Computed values

BEEF-vdW run on LaZr2Ir2 in I4/mmm, (100) surface, 6.8 Å film finished: vacuum work function = 3.8 eV
DFT-HSE06 run on CaIn2Ga2 in I4/mmm, (100) surface, 9.1 Å film finished: density of states within about 0.2 eV of the Fermi energy = 0.365 states/eV per atom
DFT-HSE06 run on NaInP in C2/m, Si incorporated on the P sublattice (Si(P)), substitution level 1/12 (remark: doubtful) finished: substitution energy E_sub = 1.8 eV
mBEEF run on ordered In0.25Al0.75As0.75Sb0.25 in Cm, (010) facet, 10.4 Å slab finished: E_vac − E_VBM = 5.6 eV
HISS run on Au in Fm-3m, W substituting for Au, 1 in 27 finished: density of states within about 0.4 eV of the Fermi energy = 0.315 states/eV per atom
DFT-PBEsol run on PtNiF2 in R-3m, (11-20) facet, 7.0 Å slab finished: density of states within about 0.2 eV of the Fermi energy = 0.732 states/eV per atom, degree of spin polarisation around E_F = -72.46 %, largest single-site spin moment (m_max) = 1.656 Bohr magnetons
DFT-HSE06 run on In2Al3N5 in C2, (100) surface, 10.9 Å film finished: conduction band minimum below the vacuum level = 2.9 eV
DFT-HSE06 run on SrPbCdO2Cl2 in Cm, Se substituting for Cl (next to 2 Cd and 2 Sr), 1 in 8 finished: substitution energy E_sub = 2.6 eV